Q: What does HSE06 ΔSCF on r2SCAN+rVV10 geometries give for a surface O atom (bonded to H and Si, and to Zn of the adsorbate; donating an H bond to O; 1.2 Å below the adsorbate-free surface's top heavy atom) beside the adsorbed product of the step O-H* + O-ZnMe* → (O)2Zn* + CH4 (earlier: ZnMe2 binds at O-H and loses Me as CH4) on amorphous SiO2 with 4.1 OH per nm² (coverage 0.69 per nm²) (remark: its lab check passed, but had no case like this; one small patch, and a learned potential made the glass; the surface is metastable, as it has a lower form; the product may have lower forms)?
A: The core-level O 1s binding energy (from the vacuum level of the adsorbate-free surface, calibrated to one measured line) is 538.64 eV and the core-level O 1s binding-energy shift (relative to the substrate's own line) is 0.47 eV.